DFT results

TASK on r2SCAN geometries predicts that Sn-substituted 4H-SiC (P63mc, 6.25% of C atoms replaced, dopant density 3.0×10²¹ cm⁻³) (periodic array of neutral dopants, site beside 4 Si (hexagonal), at the undoped r2SCAN lattice, site symmetry 3m, no spin-orbit coupling) (remark: not checked against measurements; another form is close in energy, and other methods may prefer it; the doped cell is a semimetal) has a calculated mean energy of the second-lowest Sn p level in the gap (above the valence band edge) of 2.61 eV, a calculated bottom of the second-lowest Sn p level in the gap (above the valence band edge) of 2.49 eV, a calculated top of the second-lowest Sn p level in the gap (above the valence band edge) of 2.78 eV, a filling of the second-lowest Sn p level in the gap of 16 % and a share on Sn of the second-lowest Sn p level in the gap of 37 %.